Simulation summary

Formula  Symmetry  Case  Theory  DOS within ~0.4 eV of E$_F$ [states/eV per atom]  Degree of spin polarisation around E$_F$ [%]  Total spin moment per cell [μ_B]  Largest atomic spin magnetic moment [μ_B]
Fe7Pt3Ni2  P2/m  W substituting for Fe (site 4 of 5), 1 in 14  DFT-LDA  1.014  -30.60  36.25  2.697